r2SCAN+rVV10 gives orthorhombic BiScTe3 (space group Pnma) (temperature: 300) a c-axis κ_lat at 300 K from first-principles Boltzmann transport (r²SCAN) of 0.47 W/mK. r2SCAN meta-GGA predicts that monoclinic AgAuZn2 (space group P21) has a shear modulus G of 21 GPa and an elastic modulus (E) of 58 GPa. r2SCAN meta-GGA predicts that BaMo2O7 (space group Pa-3) has a V/N of 28.0 A^3/atom. Boltzmann equation in r2SCAN gives rhombohedral Ca2Pt3O8 (space group R-3m) (temperature: 300) an average κL at 300 K (BTE, r2SCAN) of 26.84 W/mK, a smallest principal value of the lattice thermal conductivity tensor at 300 K calculated with the r²SCAN functional of 16.1 W/mK, a κL,max/κL,min at 300 K (r2SCAN, BTE) of 2.01, an average phonon broadening relative to mode frequency at 300 K from the BTE with the r2SCAN functional of 0.66 % and a proportion of κL due to wave-like phonon tunnelling at 300 K (Boltzmann equation, r2SCAN) of 0.81 %. r2SCAN, from the optical spectrum gives cubic BaNi4F12 (space group Im-3) a plasma frequency ωp of the free electrons of 2.51 eV. HSE06 hybrid DFT gives pyrochlore Gd2Hf2O7 a calculated band gap of 5.00 eV. r2SCAN+U gives tetragonal Cu5Pt4O9 (space group I-42m) a shear modulus G of 46 GPa and an elastic modulus (E) of 126 GPa. r2SCAN meta-GGA predicts that monoclinic LaAgZnTeO6 (space group P21) has a shear modulus G of 43 GPa and an elastic modulus (E) of 117 GPa. r2SCAN+rVV10 gives Mg4ZnSe5 (space group R3m) a formation energy per atom of -1.31 eV/atom. As measured, As2Se3 (amorphous) has an optical gap of 1.8 eV (approximate). HSE06 hybrid DFT predicts that rhombohedral As2Se3 (space group R-3m) has a calculated band gap of 0.83 eV. HSE06 hybrid DFT predicts that tetragonal Sn6Ge (space group P42/ncm) has a calculated band gap of 0.43 eV. Boltzmann transport at a constant relaxation time (r2SCAN's bands fitted to HSE06's, with spin-orbit coupling) predicts that monoclinic BaSe2 (space group C2/c) (temperature: 600, bands: hse06, doping: 19) has a thermopower at n = 10¹⁹ cm⁻³ and T = 600 K within the constant scattering time approximation of -507 uV/K, a m*_cond (10¹⁹ electrons/cm³, 600 K) of 0.30 m_0, a Nv*K* for 10¹⁹ electrons/cm³ at T = 600 K of 25.6, an n-type PF_max (600 K, τ = 10 fs) of 140.1 μW/(cm K²), a peak thermoelectric power factor (PF) for electrons along the most favorable axis at 600 K with a constant relaxation time of 10 fs of 337.0 μW/(cm K²) and a ratio of the maximum n-type power factor along the best axis to the worst-axis power factor at the same carrier concentration and 600 K of 293.9. r2SCANh predicts that CsLuGeO4 (space group Pna21) has a formation energy per atom of -2.56 eV/atom. r2SCAN meta-GGA predicts that tetragonal Sr5Pd4S (space group P-4m2) has a formation energy per atom of -0.94 eV/atom. r2SCAN+rVV10 with independent particles and HSE06's gap, at long wavelengths gives hexagonal KCdAs (space group P63/mmc) an IPA birefringence Δn(0) in the static limit of 1.336 and an independent-particle refractive index in the long-wavelength limit of 3.26. Measurements on CaAl2O4 (P21/c) find a density of 2.98 g/cm³ (printed as relative density). r2SCAN meta-GGA gives rhombohedral CaAl2O4 (space group R3) a mass density of 1.97 g cm⁻³, an energy relative to the most stable decomposition products of 150 meV atom⁻¹ and an E_coh of 6.12 eV/atom.